Computed values

We ran RPBE-D3//r2SCAN+rVV10 on Zr(NMe2)4 adsorbed on fluorinated rutile SnO2(110), with 4.7 terminal F and 4.7 bridging F per nm² (coverage 0.78 × 10¹⁴ cm⁻², molecular state) (remark: not checked against measurements; a lower structure may have been missed; depends on the slab's thickness; at best metastable, as a reacted form is lower in r2SCAN+rVV10) and found that its adsorption energy (negative if bound) is -3.08 eV.

We ran r2SCAN+rVV10 on Sn(NMe2)4 adsorbed on bare Pd(111) (coverage 0.95 per nm², intact) (remark: this method missed its lab check; partly dissociated, with a bond stretched by over 18%) and found that its adsorption energy (negative if bound) is -4.13 eV.

We ran optB88-vdW//rev-vdW-DF2 on Al(CH<sub>3</sub>CH(CH<sub>2</sub>)CH<sub>3</sub>)F<sub>2</sub> adsorbed on the Al-terminated (110) surface of D0₂₃ ZrAl<sub>3</sub> (remark: the same calculation in rev-vdW-DF2 missed its lab check) and found that its adsorption energy (negative if bound) is -2.20 eV and its formation energy (against Al(s), CH4(g), HF(g) and H2(g)) is -2.62 eV.

We ran RPBE//rev-vdW-DF2 on N<sub>2</sub>H<sub>4</sub> on CO/Mo(321) at a precoverage of 9.0 CO/nm² (cell cross-section 1.11 nm^2) (remark: the same calculation in rev-vdW-DF2 missed its lab check on clean surfaces; the layer rearranges into a lower form than its reference; the layer has a lower arrangement that the search missed; the search may have missed a lower arrangement of the layer) and found that its adsorption energy (negative if bound) is -1.26 eV.

When SiH(NMe2)3 adsorbed on bare TiN(111), ending in Ti (coverage 1.08 × 10¹⁴ cm⁻², molecular state) is calculated with rev-vdW-DF2 (remark: the same calculation in r2SCAN+rVV10 missed its lab check; at best metastable, as a reacted form is lower in r2SCAN+rVV10), the adsorption energy (negative if bound) is -1.94 eV.

We ran rev-vdW-DF2 on adsorbed SiH<sub>2</sub>Cl<sub>2</sub> on the Ni-terminated δ-phase Ni<sub>2</sub>Si(100) slab (lattice parameters b < a < c) with a preadsorbed Si coverage of 13.4 nm⁻² (cell cross-section 1.05 nm^2) (remark: this method missed its lab check on clean surfaces) and found that its adsorption energy (negative if bound) is -0.43 eV.

We ran rev-vdW-DF2 on CH3 adsorbed on Si-terminated MnP-type RhSi(011) (axes b < a < c) precovered with 4.4 PF3 per nm² (cell cross-section 1.58 nm^2) (remark: this method missed its lab check on clean surfaces) and found that its adsorption energy (negative if bound) is -2.39 eV and its change in adsorption energy from the clean surface (positive if weaker) is 0.24 eV.

We ran ωB97M-V//r2SCAN+rVV10 on SiMe2(NMe2)2 adsorbed on bare hexagonal La2O3(0001) (coverage 0.83 per nm², intact) (remark: not checked against measurements) and found that its adsorption energy (negative if bound) is -1.18 eV.

We ran RPBE//rev-vdW-DF2 on H<sub>2</sub>O on the (211) surface of iridium precovered with 9.1 oxygen atoms per nm² (cell cross-section 1.09 nm^2) (remark: the same calculation in rev-vdW-DF2 missed its lab check on clean surfaces; the layer has a lower arrangement that the search missed; the search may have missed a lower arrangement of the layer) and found that its adsorption energy (negative if bound) is -0.30 eV and its change in adsorption energy from the clean surface (positive if weaker) is -0.01 eV.

When CH<sub>3</sub>-precovered (5.4 nm⁻²), Si-terminated CoSi<sub>2</sub>(111) with adsorbed Co(CO)<sub>4</sub> (cell cross-section 1.12 nm^2) is calculated with RPBE//rev-vdW-DF2 (remark: the same calculation in rev-vdW-DF2 missed its lab check on clean surfaces; the surface itself rearranges), the adsorption energy (negative if bound) is -0.22 eV and the change in adsorption energy from the clean surface (positive if weaker) is 0.36 eV.

When Sc(Me-amd)3 adsorbed on Al/Sc-terminated Al3Sc(111) precovered with 15.3 Al per nm² (2.03 nm² cell, Me-amd: N,N'-dimethylacetamidinate) is calculated with rev-vdW-DF2 (remark: this method missed its lab check on clean surfaces; the surface itself rearranges; the layer rearranges into a higher form than its reference, and a lower one may exist), the adsorption energy (negative if bound) is -3.09 eV.

We ran r2SCAN+rVV10//rev-vdW-DF2 on Al(C2H5)3 adsorbed on Al-terminated θ-CuAl2(001) precovered with 6.2 I per nm² (1.46 nm² cell) (remark: the same calculation in rev-vdW-DF2 missed its lab check on clean surfaces) and found that its adsorption energy (negative if bound) is -0.70 eV.